{"compound": "InP", "space_group": "F-43m", "system": "under a constant hydrostatic pressure of 4 GPa", "method": "RPBE", "lattice constant a [Å]": 5.891, "lab value": "InP (cubic, F-43m) at ambient pressure: a = 5.87 Å (single crystal)"}
{"compound": "H-elimination step cyclo[CCCH2CH2CH(O)CHCH2CH2]* → cyclo[CCCH2CH2CCH(O)CH2CH2]* + H* on an Ir(211) slab", "method": "rev-vdW-DF2", "remark": "not checked against measurements", "ΔE_rxn (species adsorbed separately) [eV]": -0.05}
{"compound": "gas-phase oxidative addition WCp2 + H2O → WHCp2(OH)", "method": "transition-state theory with Eckart tunneling on ωB97M-V//ωB97X-D3(BJ)", "remark": "this method missed its lab check on rates; needs a change of spin, so may be far slower; may be far slower at low pressure; strong spin-orbit coupling is left out", "common logarithm of the limiting high-pressure second-order rate constant in cm³/(molecule·s) at 100 °C via the singlet pathway": -18.6, "common logarithm of the limiting high-pressure second-order rate constant in cm³/(molecule·s) at 200 °C via the singlet pathway": -17.8, "common logarithm of the limiting high-pressure second-order rate constant in cm³/(molecule·s) at 300 °C via the singlet pathway": -17.1, "common logarithm of the limiting high-pressure second-order rate constant in cm³/(molecule·s) at 400 °C via the singlet pathway": -16.6}
{"compound": "clean (-111)-oriented monoclinic ZrO2 surface", "system": "Si atom (in SiH3; bonded to 3 H, and to 2 Zr of the surface) of reacted Si2H6 (split into SiH3 (on O) and SiH3 (on Zr)), coverage 0.75 per nm²", "method": "r2SCAN ΔSCF on r2SCAN+rVV10 geometries", "remark": "not checked against measurements; other products may be lower", "ΔE_B(Si 2p3/2) relative to Si coordinated by 3 H and one Si in Si2H6 gas [eV]": -2.39, "Si 2p3/2 chemical shift in the initial-state approximation, referenced to silicon bonded to 3 H and one Si in the free Si2H6 molecule [eV]": -0.67, "Si 2p3/2 BE shift due to final-state effects (ref. Si bound to 3 H and Si in Si2H6 vapour) [eV]": -1.72}
{"compound": "gas-phase reaction HfCp2Cl2 + cyclo[CH2SiH2CH2SiH2] → Hf(CH2SiH2CH2SiH2Cl)Cp2Cl", "system": "second reactant: a molecular model of a carbosilane ring of two Si; surface modeled: a low-k organosilicate", "method": "transition-state theory with Eckart tunneling on PBE0-D3(BJ)//ωB97X-D3(BJ)", "remark": "not checked against measurements; another of the model's groups binds in the highest saddle, which may lie too low", "decadic logarithm of the reaction rate constant in cm³ per molecule per second at 100 °C in the high-pressure limit": -38.4, "decadic logarithm of the reaction rate constant in cm³ per molecule per second at 200 °C in the high-pressure limit": -33.7, "decadic logarithm of the reaction rate constant in cm³ per molecule per second at 300 °C in the high-pressure limit": -30.6, "decadic logarithm of the reaction rate constant in cm³ per molecule per second at 400 °C in the high-pressure limit": -28.4}
{"compound": "C", "space_group": "Fd-3m", "system": "nitrogen-hydrogen pair (N_C–H_i), in its lowest form at each charge", "method": "hybrid DFT (HSE06)", "lowest of the three principal elastic dipole components, charge +1, Fermi level pinned to the VBM (positive = lattice dilation) [eV]": 2.1, "elastic dipole tensor, middle principal component, q = +1, E_F at VBM, positive if the defect expands the lattice [eV]": 2.1, "largest elastic dipole eigenvalue at charge +1, Fermi energy at the valence-band maximum (positive if the lattice expands) [eV]": 35.1}
{"compound": "the reaction CO2* → CO* + O* on Mo(110) precovered with 5.3 C per nm²", "system": "1.12 nm² cell", "method": "rev-vdW-DF2", "remark": "the layer has a lower arrangement that the search missed; the surface itself rearranges", "breaking C-O bond distance at the TS [Å]": 1.85, "magnitude of the TS imaginary frequency with the slab atoms held fixed [cm^-1]": 380, "net charge on the adsorbate at the saddle point (Bader partitioning) [e]": -1.49, "ΔZPE‡ (forward) [eV]": -0.05}
{"compound": "an O vacancy near the interface of amorphous SiO2 on amorphous InGaZnO4", "system": "0.3 Å into the amorphous SiO2 from interface 1, total charge 0, reaction: the O vacancy + H2 → 2 H on its cations", "method": "RPBE", "remark": "one path at one site in one model; may include a change elsewhere in the stack; not checked against measurements", "E_a,fwd [eV]": 1.19, "back-reaction barrier, E_b,rev [eV]": 1.71, "reaction energy (negative = exothermic) [eV]": -0.52}
{"compound": "gas-phase dissociative electron attachment e⁻ + SiF3(StBu) → SiF3 + StBu⁻", "method": "PBE0-D3(BJ)//ωB97X-D3(BJ)", "remark": "not checked against measurements", "0 K thermochemical threshold energy [eV]": 2.03}
{"compound": "Si", "system": "platinum-carbon pair (Pt_Si–C_i), charge +1, spin 1/2, about Cs symmetry, nucleus: Si with 4 Si at 2.34 to 2.37 Å, 3.43 Å from the atom with the most spin, mean of 2 alike", "method": "DD-PBE0 on HSE06 geometries", "remark": "the isotropic part lacks core polarization", "Fermi-contact hyperfine coupling a for silicon-29 [MHz]": -21.3, "²⁹Si anisotropic HFCC A_aniso (A∥ = A_iso + 2A_aniso) [MHz]": -3.50}
{"compound": "hydrogen transfer from adsorbed Ta(NH3)Br5 to the N-terminated ε-TaN(10-11) surface to form adsorbed Ta(NH2)Br5", "method": "rev-vdW-DF2", "remark": "this method puts whole depositions too far uphill", "ΔE_rxn (species adsorbed separately) [eV]": -1.27}
{"compound": "p(2×2) asymmetric-dimer phase of clean Si0.5Ge0.5(100)", "system": "C atom (in C4H12NSi; bonded to 3 H and Si; one of 2 alike) of reacted SiMe2(NMe2)2 (split into C4H12NSi (on Ge and Si) and C2H6N (on Si)), coverage 0.82 per nm²", "method": "PBEsol ΔSCF on r2SCAN+rVV10 geometries", "remark": "its lab check passed, but had no case like this; one random arrangement of the alloy; other products may be lower", "binding energy E_b of the carbon 1s level with respect to the vacuum level of the surface without adsorbates (calibrated to one measured line) [eV]": 289.68}